Simulation summary

[PBE0-D3(BJ)//ωB97X-D3(BJ)] dissociation of AlCl2(NC4H8) into AlCl(NC4H8) and Cl in the gas phase, ligand: pyrrolidino (remark: not checked against measurements): bond dissociation energy at 0 K = 4.97 eV
[r²SCAN-D4//ωB97X-D3(BJ)] gas-phase dissociation C3H6 → allyl + H, parent molecule: propene, allyl: allyl radical (remark: not checked against measurements): bond dissociation energy at 0 K = 3.42 eV
[PBE0-D3(BJ)//ωB97X-D3(BJ)] the gas-phase dissociation SiF3(OiPr) → SiF3 + OiPr (remark: not checked against measurements): bond dissociation energy at 0 K = 5.19 eV
[r²SCAN-D4//ωB97X-D3(BJ)] dissociation of ZrHCl2 into ZrCl2 and H in the gas phase (remark: not checked against measurements): bond dissociation energy at 0 K = 3.00 eV
[r²SCAN-D4//ωB97X-D3(BJ)] PtCl2 + CO dissociation channel of the isolated PtCl2(CO) molecule (remark: not checked against measurements): bond dissociation energy at 0 K = 1.77 eV
[ωB97M-V//ωB97X-D3(BJ)] gas-phase dissociation HfCp(OMe) → HfCp + OCH3 (remark: not checked against measurements; spin-contaminated): bond dissociation energy at 0 K = 5.26 eV
[B2GP-PLYP-D3(BJ)//ωB97X-D3(BJ)] the gas-phase dissociation ZnEt2(py) → ZnEt(py) + C2H5, py: pyridine (remark: not checked against measurements): bond dissociation energy at 0 K = 2.77 eV
[B2GP-PLYP-D3(BJ)//ωB97X-D3(BJ)] CF3CHCF3 + OH dissociation channel of the isolated (CF3)2CHOH molecule, parent molecule: hexafluoroisopropanol (remark: not checked against measurements): bond dissociation energy at 0 K = 3.96 eV
[CCSD(T)//ωB97X-D3(BJ)] dissociation of ReOCl2 into ReCl2 and O in the gas phase (remark: not checked against measurements; some of this molecule's thresholds have a large triples correction): bond dissociation energy at 0 K = 6.46 eV
[PBE0-D3(BJ)//ωB97X-D3(BJ)] the gas-phase dissociation TeH(OSiMe3) → Te(OSiMe3) + H (remark: not checked against measurements): bond dissociation energy at 0 K = 2.52 eV
[r²SCAN-D4//ωB97X-D3(BJ)] gas-phase dissociation i-C4H10 → iBu + H, parent molecule: isobutane (remark: not checked against measurements): bond dissociation energy at 0 K = 4.09 eV
[CCSD(T)//ωB97X-D3(BJ)] gas-phase dissociation CH2FCHF → CHF=CHF + H, parent molecule: 1,2-difluoroethyl radical (remark: not checked against measurements): bond dissociation energy at 0 K = 1.59 eV
[r²SCAN-D4//ωB97X-D3(BJ)] bond breaking in a free LiH molecule to give neutral Li and H atoms (remark: not checked against measurements): bond dissociation energy at 0 K = 2.28 eV
[B2GP-PLYP-D3(BJ)//ωB97X-D3(BJ)] gas-phase dissociation AlH(SiMe3) → Al(SiMe3) + H (remark: not checked against measurements): bond dissociation energy at 0 K = 2.28 eV
[r²SCAN-D4//ωB97X-D3(BJ)] gas-phase dissociation TiMeCl2 → TiMeCl + Cl (remark: not checked against measurements): bond dissociation energy at 0 K = 4.93 eV
[ωB97M-V//ωB97X-D3(BJ)] dissociation of GaCl2(AsH3) into GaCl(AsH3) and Cl in the gas phase (remark: not checked against measurements): bond dissociation energy at 0 K = 2.19 eV
[B2GP-PLYP-D3(BJ)//ωB97X-D3(BJ)] gas-phase dissociation Sn(OH)(dmap) → Sn(dmap) + OH, dmap: 1-dimethylamino-2-propoxo (remark: not checked against measurements): bond dissociation energy at 0 K = 4.14 eV
[ωB97M-V//ωB97X-D3(BJ)] gas-phase dissociation VO(OiPr) → VO + OiPr (remark: not checked against measurements): bond dissociation energy at 0 K = 4.09 eV
[r²SCAN-D4//ωB97X-D3(BJ)] gas-phase dissociation BCl(OiPr) → BCl + OiPr (remark: not checked against measurements): bond dissociation energy at 0 K = 4.43 eV
[B2GP-PLYP-D3(BJ)//ωB97X-D3(BJ)] the gas-phase dissociation HfCl3(acac) → HfCl2(acac) + Cl, acac: acetylacetonato (remark: not checked against measurements): bond dissociation energy at 0 K = 4.41 eV
[B2GP-PLYP-D3(BJ)//ωB97X-D3(BJ)] gas-phase dissociation Si(allyl)H3 → Si(allyl)H2 + H (remark: not checked against measurements): bond dissociation energy at 0 K = 3.95 eV
[r²SCAN-D4//ωB97X-D3(BJ)] VO + NH2 dissociation channel of the isolated VO(NH2) molecule (remark: not checked against measurements): bond dissociation energy at 0 K = 3.17 eV
[r²SCAN-D4//ωB97X-D3(BJ)] the gas-phase dissociation W(CO)(NH3) → W(NH3) + CO (remark: not checked against measurements): bond dissociation energy at 0 K = 1.91 eV
[r²SCAN-D4//ωB97X-D3(BJ)] the gas-phase dissociation TaO2Br → TaO2 + Br (remark: not checked against measurements): bond dissociation energy at 0 K = 3.97 eV
[CCSD(T)//ωB97X-D3(BJ)] gas-phase dissociation AlH2(NMe2) → AlH2 + NMe2 (remark: not checked against measurements): bond dissociation energy at 0 K = 4.13 eV
[PBE0-D3(BJ)//ωB97X-D3(BJ)] dissociation of CrO2Br2 into CrO2Br and Br in the gas phase (remark: not checked against measurements; the double hybrid and the other functionals disagree): bond dissociation energy at 0 K = 2.37 eV
[CCSD(T)//ωB97X-D3(BJ)] gas-phase dissociation BMe2(NEtMe) → BMe(NEtMe) + CH3 (remark: not checked against measurements): bond dissociation energy at 0 K = 4.33 eV
[ωB97M-V//ωB97X-D3(BJ)] gas-phase dissociation Ir(NMe2) → Ir + NMe2 (remark: not checked against measurements): bond dissociation energy at 0 K = 2.74 eV
[PBE0-D3(BJ)//ωB97X-D3(BJ)] gas-phase dissociation In(vinyl)3 → In(vinyl)2 + C2H3 (remark: not checked against measurements): bond dissociation energy at 0 K = 2.97 eV
[r²SCAN-D4//ωB97X-D3(BJ)] gas-phase dissociation SiF2(NEt2) → SiF2 + NEt2 (remark: not checked against measurements): bond dissociation energy at 0 K = 2.12 eV
[PBE0-D3(BJ)//ωB97X-D3(BJ)] dissociation of CrOBr2 into CrOBr and Br in the gas phase (remark: not checked against measurements): bond dissociation energy at 0 K = 2.99 eV
[CCSD(T)//ωB97X-D3(BJ)] dissociation of CH2ClBr into CH2Br and Cl in the gas phase (remark: not checked against measurements): bond dissociation energy at 0 K = 3.33 eV